Crystal; Case; Method; Remark; Reaction threshold energy from thermochemistry at 0 K [eV]
the gas-phase dissociative ionization e⁻ + YCl2(NCO) → YCl2⁺ + NCO + 2 e⁻; -; CCSD(T)//ωB97X-D3(BJ); not checked against measurements; 12.00
gas-phase dissociative ionization e⁻ + ZrCl(OMe) → ZrCl⁺ + OCH3 + 2 e⁻; -; CCSD(T)//ωB97X-D3(BJ); "not checked against measurements; a ground state's spin is unsure"; 11.93
the gas-phase dissociative ionization e⁻ + HNMe2 → NHMe⁺ (rearranged) + CH3 + 2 e⁻; parent molecule: dimethylamine; ωB97M-V//ωB97X-D3(BJ); -; 9.37
electron-induced heterolytic cleavage of gas-phase B(NH2) into the B cation and the NH2 anion; -; B2GP-PLYP-D3(BJ)//ωB97X-D3(BJ); not checked against measurements; 13.32
gas-phase electron-impact dissociative ionization SiH2Br + e⁻ → Br⁺ + SiH2 + 2e⁻; -; B2GP-PLYP-D3(BJ)//ωB97X-D3(BJ); not checked against measurements; 14.72
gas-phase dissociative electron attachment e⁻ + HCOOMe → O2CH + CH3⁻; parent molecule: methyl formate; PBE0-D3(BJ)//ωB97X-D3(BJ); not checked against measurements; 3.74
electron-induced breakup of a free Cu(PF3) molecule into atomic copper, the PF3⁺ cation and 2 outgoing electrons; -; ωB97M-V//ωB97X-D3(BJ); not checked against measurements; 11.65
gas-phase ion-pair formation e⁻ + GeCl3(dmae) → GeCl3⁻ + dmae⁺ (rearranged) + e⁻; dmae: 2-dimethylaminoethoxo; B2GP-PLYP-D3(BJ)//ωB97X-D3(BJ); not checked against measurements; 4.89
gas-phase ion-pair formation e⁻ + In(NMe2)2 → In(NMe2)⁺ + NMe2⁻ + e⁻; -; r2SCAN-D4//ωB97X-D3(BJ); not checked against measurements; 7.03
gas-phase electron-impact dissociative ionization CrOF4 + e⁻ → F⁺ + CrOF3 + 2e⁻; -; B2GP-PLYP-D3(BJ)//ωB97X-D3(BJ); "not checked against measurements; the double hybrid and the other functionals disagree; spin-contaminated"; 21.41
dissociative (e,2e) ionization of gas-phase Zr(OH)2 to OH⁺ and neutral Zr(OH); -; ωB97M-V//ωB97X-D3(BJ); "not checked against measurements; a ground state's spin is unsure"; 18.30
the gas-phase ion-pair formation e⁻ + IrMe(CO) → IrMe⁻ + CO⁺ + e⁻; -; r2SCAN-D4//ωB97X-D3(BJ); not checked against measurements; 15.35
reaction RuF6(g) + e⁻ → RuF5⁻(g) + F(g); -; r2SCAN-D4//ωB97X-D3(BJ); "not checked against measurements; a ground state's spin is unsure"; -1.83
the gas-phase dissociative ionization e⁻ + YOCl → YO⁺ + Cl + 2 e⁻; -; ωB97M-V//ωB97X-D3(BJ); not checked against measurements; 10.78
gas-phase DEA reaction CH2FCl + e⁻ → CH2F + Cl⁻; -; B2GP-PLYP-D3(BJ)//ωB97X-D3(BJ); not checked against measurements; -0.02
the gas-phase dissociative electron attachment e⁻ + GaH3(SMe2) → GaH2(SMe2) + H⁻; -; ωB97M-V//ωB97X-D3(BJ); not checked against measurements; 2.73
gas-phase dissociative electron attachment e⁻ + Ta(CH2Ph)Cl4 → TaCl4⁻ + CH2Ph; -; r2SCAN-D4//ωB97X-D3(BJ); "not checked against measurements; a ground state's spin is unsure"; 0.19
gas-phase electron-impact dissociative ionization CHFBrI + e⁻ → I⁺ + CHFBr + 2e⁻; -; ωB97M-V//ωB97X-D3(BJ); -; 12.36
the gas-phase dissociative ionization e⁻ + Hf(vinyl)(OMe)3 → Hf(vinyl)(OMe)2⁺ + OCH3 + 2 e⁻; -; ωB97M-V//ωB97X-D3(BJ); not checked against measurements; 10.97
O atom loss on electron ionization of gas-phase ClNO2 (giving the loosely bound complex ClNO⁺ and 2e⁻); -; r2SCAN-D4//ωB97X-D3(BJ); not checked against measurements; 14.11
gas-phase dissociative ionization e⁻ + GeMe2(tBu) → GeMe(tBu)⁺ + CH3 + 2 e⁻; -; ωB97M-V//ωB97X-D3(BJ); not checked against measurements; 9.49
As(CF3)2⁻ + CF3 channel of dissociative attachment to As(CF3)3 in the gas phase; -; ωB97M-V//ωB97X-D3(BJ); not checked against measurements; 0.07
the gas-phase ion-pair formation e⁻ + Ru(C2H4)(CO) → Ru(C2H4)⁻ + CO⁺ + e⁻; -; CCSD(T)//ωB97X-D3(BJ); "not checked against measurements; some of this molecule's thresholds have a large triples correction; a ground state's spin is unsure"; 15.53
gas-phase dissociative ionization e⁻ + Mo(EtCp)(CO) → Mo(EtCp) + CO⁺ + 2 e⁻; -; PBE0-D3(BJ)//ωB97X-D3(BJ); not checked against measurements; 16.42